Calculated properties

According to PBEsol ΔSCF on HSE06 geometries, an N atom (bonded to 4 Ga at 1.88 to 2.03 Å; 2.9 Å from the defect's centre; 3.2 Å into the GaN from the interface at the N face (000-1) of GaN) at interstitial H (charge +1; 5.2 Å into the GaN from the interface at the N face (000-1) of GaN) in a stack of Si<sub>3</sub>N<sub>4</sub> on polar-face GaN (remark: atoms' shifts narrowly missed their lab check; one small model of the interface) has a N 1s core-level shift relative to the same atom in the defect-free structure of 0.63 eV, an initial-state contribution to the N 1s core-level shift relative to the same atom without the defect of 0.66 eV and a contribution of final-state screening to the nitrogen 1s XPS shift compared with the same atom without the defect of -0.03 eV. At the DFT-HSE06 level, the zirconium–beryllium complex (ZrGa–BeGa) in beta-Ga<sub>2</sub>O<sub>3</sub> (#12) (charge +1, spin 1/2, on the Ga site with 4 O at a mean 1.84 Å and the Ga site with 6 O at a mean 2.00 Å, about C1 symmetry, nucleus: O with 1 Be at 1.87 Å and 2 Ga at 2.11 Å, with the most spin) shows an oxygen-17 hyperfine interaction tensor eigenvalue closest to zero of 80.0 MHz, an intermediate-magnitude principal value of the ¹⁷O hyperfine tensor of 81.1 MHz, a principal component of A(¹⁷O) with the largest absolute value of -319 MHz and a core spin-polarisation contribution to A<sub>iso</sub>(¹⁷O) of 114 MHz. At the HSE06 on r2SCAN geometries level, an O atom (bonded to 3 In and 1 Zn; 2.61 Å from the defect) at interstitial H (charge -1; as H on metal; nearest metals In at 1.9 Å, In at 1.9 Å, In at 2.5 Å, In at 3.1 Å and In at 3.4 Å) in indium zinc oxide (amorphous, 2 In per 1 Zn) (remark: such values missed their lab check; a learned potential made the glass; the structure isn't a minimum in HSE06; usually not the lowest form at this charge; includes a lasting rearrangement of the glass) shows a ¹⁷O quadrupolar coupling constant C_Q of 3.51 MHz. According to RPBE//rev-vdW-DF2, the reaction Mo(cyclo[CCHCHCHCHCH])(C6H6)* → Mo(C6H6)* + cyclo[CCHCHCHCHCH]* on Mo/Si-terminated tetragonal MoSi2(110) (remark: this method puts whole depositions too far uphill) has a reaction energy relative to isolated adsorbed species, without coadsorbate interactions of 0.25 eV.